DFT results

Li₂Se₂SbPS₂ (Pm) (in the unit cell of Li₂Se₂AsPS₂) was studied in HSE06, where its electronic density of states near the Fermi level (within about 0.4 eV) equals 0.029 states/eV per atom.

Within LDA, ordered Cd₀.₅Zn₀.₅PbO₂ (Imm2) (remark: doubtful) is found to have a harmonic mean of the directional hole effective masses of 1.365 m_0.

C7H5As (Pc) was studied in r2SCAN+D3(BJ), where its average volume per atom equals 12.3 Å³ per atom.

K₂AuCuTe₂ (C2/m) was studied in r²SCAN, where its computed lowest direct bandgap equals 1.670 eV.